{"compound": "C-type Y2O3", "system": "defect pair of a vacant O site and a substitutional Al impurity at the Y site (Va(O)–Al(Y)), charge +1, C1 symmetry, local vibrational mode: the only one, mainly a stretch of O-Al", "method": "r2SCAN", "remark": "may lie within the host's longitudinal optical band", "modal KE fraction (O neighbour, 1.83 Å from defect Al)": 0.31, "mode kinetic energy fraction on the defect Al": 0.16, "squared amplitude of the normalized mass-weighted eigenvector on an O atom close to the defect": 0.15}
{"compound": "wurtzite GaN", "space_group": "P6_3mc, No. 186", "system": "substitutional Na impurity at the Ga site (Na(Ga)), charge -2, C3v symmetry, local vibrational mode: the 3rd highest of 7, mostly of atoms other than the defect's Na, 2-fold degenerate", "method": "r2SCAN", "remark": "may lie within the host's longitudinal optical band", "modal KE fraction (N neighbour, 2.20 Å from defect Na)": 0.35, "KE(N)/KE(mode) for N at 2.19 Å from defect Na (maximum over 3 such atoms)": 0.14, "fractional contribution to the mode's kinetic energy from the 2nd largest contributor of 3 nitrogen atoms 2.19 Å from the defect's sodium": 0.13, "KE(N)/KE(mode) for N at 2.19 Å from defect Na (3rd highest ratio of 3 such atoms)": 0.12}